Computed values

gas-phase ion-pair formation e⁻ + Zr(SiH3)(NMe2)3 → Zr(SiH3)(NMe2)2⁻ + NMe2⁺ (rearranged) + e⁻ / r2SCAN-D4//ωB97X-D3(BJ) (remark: not checked against measurements) / thermochemical onset at 0 K: 9.14 eV
gas-phase dissociative ionization e⁻ + ScPhCl2 → ScCl2 + Ph⁺ + 2 e⁻ / B2GP-PLYP-D3(BJ)//ωB97X-D3(BJ) (remark: not checked against measurements) / thermochemical onset at 0 K: 11.86 eV
gas-phase dissociative ionization e⁻ + PtCl2(cod) → PtCl2 + cod⁺ + 2 e⁻, cod: 1,5-cyclooctadiene / PBE0-D3(BJ)//ωB97X-D3(BJ) (remark: not checked against measurements) / thermochemical onset at 0 K: 11.77 eV
gas-phase dissociative electron attachment e⁻ + SnH3(hmds) → SnH2(hmds)⁻ + H, hmds: bis(trimethylsilyl)amido / r2SCAN-D4//ωB97X-D3(BJ) (remark: not checked against measurements) / thermochemical onset at 0 K: 0.73 eV
gas-phase dissociative electron attachment e⁻ + SbCl2(OtBu) → SbCl(OtBu)⁻ + Cl / ωB97M-V//ωB97X-D3(BJ) (remark: not checked against measurements) / thermochemical onset at 0 K: 1.94 eV
electron-impact cracking of FeH(CO)3 gas to FeH(CO)2⁺ + CO + 2e⁻ / CCSD(T)//ωB97X-D3(BJ) (remark: not checked against measurements; some of this molecule's thresholds have a large triples correction; a ground state's spin is unsure; a structure keeps a stray imaginary mode) / thermochemical onset at 0 K: 9.12 eV
Cl atom elimination from ZnCl(NC4H8) upon gas-phase electron capture to leave the Zn(NC4H8)⁻ anion, ligand: pyrrolidino / CCSD(T)//ωB97X-D3(BJ) (remark: not checked against measurements) / thermochemical onset at 0 K: 3.20 eV
gas-phase ion-pair formation e⁻ + TeCl(OSiMe3) → Te(OSiMe3)⁺ + Cl⁻ + e⁻ / CCSD(T)//ωB97X-D3(BJ) (remark: not checked against measurements) / thermochemical onset at 0 K: 7.07 eV